Calculated properties

r²SCAN+rVV10 on r²SCAN geometries predicts that (111) cleavage with H occupying interstitial sites on the fracture plane in cubic Ge (germanium) (Fd-3m) (14.31 H per nm² or 2 per primitive cell of the plane, neutral cell, cut between atomic planes 2.46 Å apart) (remark: not checked against measurements; the guests by themselves already part the crystal) has a change in the relaxed work of separation per H atom (its segregation energy from the crystal to the new surface, negative if it embrittles) of -1.13 eV, a relative change in the relaxed work of separation (from the pure crystal's) of -96.4 % and a relaxed work of separation (both faces together) of 0.098 J/m².

r2SCAN meta-GGA gives an H atom (neighbours In at 1.98 Å (which has 5 O), In at 2.02 Å (5 O); nearest O at 2.46 and 2.52 Å) at interstitial H (charge -1; as H on metal; nearest metals In at 2.0 Å, In at 2.0 Å, In at 2.7 Å, In at 3.1 Å and In at 3.2 Å) in amorphous InZnO_x (In/Zn = 5/1) (remark: such values missed their lab check, which had only other elements; a learned potential made the glass; usually not the lowest form at this charge; includes a lasting rearrangement of the glass) a quadrupole coupling C_Q of ²H of 0.042 MHz and a field-gradient asymmetry η of 0.09.

r2SCAN meta-GGA gives a Ga atom (neighbours O at 1.81, 1.88 and 1.88 Å; H at 1.56 Å; nearest metal Zn at 2.71 Å; 1.56 Å from the defect) at interstitial H (charge -1; as H on metal; nearest metals Ga at 1.6 Å, Zn at 1.9 Å, Zn at 2.3 Å, In at 3.0 Å and Zn at 3.2 Å) in a-InGaZnO (In:Ga:Zn = 1:1:2) (remark: such values missed their lab check; a learned potential made the glass; usually not the lowest form at this charge; includes a lasting rearrangement of the glass) a quadrupole coupling C_Q of ⁷¹Ga of -17.3 MHz and a field-gradient asymmetry η of 0.72.

HISS gives F interstitial in 2:1:1 (In:Ga:Zn) amorphous In-Ga-Zn oxide (at a site where it rests at charge -1 as a fluoride ion, with F bonded to Ga at 2.05 Å, In at 2.41 Å, Fermi level at the conduction band minimum, against ½F2) (remark: a learned potential made the glass; not checked against measurements; one site in one model) a formation energy (charge -1) of -2.87 eV.

r²SCAN-D4//ωB97X-D3(BJ) gives gaseous Rh(CO)(N2) (name: carbonyl(dinitrogen)rhodium) (remark: not checked against measurements) a vertical ionization energy of 7.84 eV, an adiabatic ionization energy of 7.86 eV, a vertical electron affinity of 1.56 eV, an adiabatic electron affinity of 1.98 eV and an anion vertical detachment energy of 2.07 eV.

r²SCAN + spin-orbit coupling + Boltzmann transport with a constant relaxation time gives orthorhombic Pd2Y3Si3 (Cmcm) (r2SCAN structure, axes a < b < c) (remark: the same calculation in r2SCAN missed its lab check on Hall coefficients for a constant mean free path; so anisotropic that a polycrystal's value can lie far from the mean) an ordinary weak-field Hall coefficient at 295 K (negative if electron-like) (field along a) of -8.51 ×10⁻¹⁰ m³/C, an ordinary weak-field Hall coefficient at 295 K (negative if electron-like) (field along b) of 7.50 ×10⁻¹⁰ m³/C, an ordinary weak-field Hall coefficient at 295 K (negative if electron-like) (field along c) of 10.2 ×10⁻¹⁰ m³/C and an ordinary weak-field Hall coefficient at 295 K (negative if electron-like) (averaged over directions) of 3.05 ×10⁻¹⁰ m³/C.

r²SCAN+rVV10 predicts that an anatase cell of 12 TiO2 units in which yttrium replaces 2 of the titanium atoms and 1 oxygen atom is missing (lowest arrangement found, stress-free, space group P1, the ideal anatase cell's axes a ≤ b) (remark: not checked against measurements) has a lattice constant a of 3.792 Å, a lattice constant b of 3.860 Å, a lattice constant c of 10.033 Å, a volume per formula unit of 36.72 Å³ and a largest deviation of a cell angle from 90° of 0.4 degrees.

PBE0-D3(BJ) on r²SCAN+rVV10 geometries gives one He atom in non-crystalline Si3N4 (at one cell's bottleneck, in a ring of 4 Si and 4 N atoms, centred 1.39 Å from the nearest atom of the undisturbed glass, closest contact He to N 2.04 Å) (remark: not checked against measurements; a learned potential made the glass) a barrier to permeation (highest point of the easiest path through the glass, relative to the free gas) of 2.11 eV and a barrier to diffusion (highest point of the easiest path through the glass, relative to the lowest site) of 2.00 eV.

LAK on r²SCAN geometries predicts that an O atom (bonded to 1 In, 2 Ga and 1 Zn; 3.18 Å from the defect) at an O vacancy holding one H (charge +1; as H on metal; the missing O was bonded to 2 In, 1 Ga and 1 Zn; nearest metals Zn at 1.8 Å, In at 2.0 Å, In at 2.1 Å, Ga at 2.8 Å and Ga at 3.5 Å) in a-InGaZnO (In:Ga:Zn = 3:1:2) (remark: such values missed their lab check; a learned potential made the glass; the sign means little, as η is near 1) has a quadrupole coupling C_Q of ¹⁷O of 3.63 MHz.

r²SCAN+rVV10 predicts that a surface O atom (bonded to Si, and to Hf of the adsorbate; 0.3 Å below the adsorbate-free surface's top heavy atom) beside the adsorbed product of the step O-Hf(NEt2)3* → O-HfH(NEt2)2* + EtN=CHMe (earlier: Hf(NEt2)4 binds at O-H and loses NEt2 as HNEt2) on α-cristobalite SiO2(101) surface with 4.9 single silanol groups per nm² (coverage 0.61 per nm²) (remark: the product may have lower forms) has a bond length O-Si of 1.59 Å and a bond length O-Hf (to the adsorbate) of 1.96 Å.

r²SCAN ΔSCF on r²SCAN+rVV10 geometries predicts that a surface Co atom (bonded to 9 Co, and to C of the adsorbate; 0.1 Å above the adsorbate-free surface's top heavy atom; one of 6 alike) beside reacted InMe3 (split into CH3In (on Co) and 2 × CH3 (on Co)) on bare Co(0001) (coverage 1.19 per nm²) (remark: its lab check passed, but had no case like this; its calibration, in a metal, may not carry over; other products may be lower; about the mean of a spin-split line) has a core-level Co 2p3/2 binding energy (from the Fermi level, calibrated to one measured line) of 778.38 eV.

r²SCAN with semicore states predicts that an O atom (bonded to 2 In and 2 Zn at 1.94 to 2.45 Å) in a-InGaZnO (In:Ga:Zn = 2:1:2) (defect-free, quenched sample 1) (remark: such values missed their lab check; a learned potential made the glass; the sign means little, as η is near 1) has a quadrupole coupling C_Q of ¹⁷O of -0.78 MHz.

r²SCAN+rVV10 predicts that one Co atom on free-standing monolayer 1H-WS2 with one W vacancy (where it lands) has a Bader charge of Co of 0.84 e, a Hirshfeld moment of Co of 2.14 μB, a net spin moment of 3 μB, a shortest Co-S distance of 2.39 Å and a shortest Co-W distance of 3.10 Å.

HSE06 hybrid DFT gives a gallium-on-nitrogen antisite defect (Ga_N) in GaN (gallium nitride) (charge 0, spin 1, about C3v symmetry, nucleus: Ga with 4 N at 1.95 to 1.96 Å, 3.73 Å from the atom with the most spin, mean of 3 alike) a quadrupole coupling eQVzz/h of ⁶⁹Ga of 3.61 MHz, a field-gradient asymmetry η of 0.83, a net spin on the atom (in its Voronoi cell) of 0.000 electrons, a net s spin on the atom (in its PAW sphere) of -0.001 electrons and a net p spin on the atom (in its PAW sphere) of -0.002 electrons.

r²SCAN ΔSCF on r²SCAN+rVV10 geometries gives a surface Si atom (bonded to H, Ge and Si, and to C of the adsorbate; 0.1 Å below the adsorbate-free surface's top heavy atom) beside reacted InMe3 (split into CH3In (on Ge) and 2 × CH3 (on Si)) on Si0.5Ge0.5(100)-(2×1):H with one H per dimer atom (coverage 0.82 per nm²) (remark: its lab check passed, but had no case like this; one random arrangement of the alloy; other products may be lower) a core-level Si 2p3/2 binding energy (from the vacuum level of the adsorbate-free surface, calibrated to one measured line) of 104.28 eV, a core-level Si 2p3/2 binding-energy shift (relative to the substrate's own line) of 0.33 eV, an initial-state part of the Si 2p3/2 shift (relative to the substrate's own line) of -0.11 eV and a final-state (screening) part of the Si 2p3/2 shift (relative to the substrate's own line) of 0.44 eV.

r²SCAN + spin-orbit coupling predicts that Lu5Ni2In4 (Pbam) (r2SCAN structure, axes c < a < b) has a ballistic conductance per area (across the (111) plane) of 0.458 ×10¹⁵ S/m².